{"formula": "orthorhombic LiAlSn2O6", "sg": "Pmm2", "xc": "r²SCAN", "ΔE_f [eV/atom]": -1.97}